DFT results

At the r2SCAN level, an O atom (bonded to 1 In, 1 Ga and 1 Zn; 3.54 Å from the defect) at an O vacancy (charge 0; the missing O was bonded to 2 In and 1 Ga; nearest metals In at 1.9 Å, In at 1.9 Å, Ga at 3.0 Å, In at 3.1 Å and Ga at 3.5 Å) in amorphous InGaZnO4 (a-InGaZnO4) (remark: such values missed their lab check; a learned potential made the glass) shows a ¹⁷O QCC (C_Q) of 5.13 MHz and an asymmetry ηQ of the quadrupole coupling tensor of 0.57.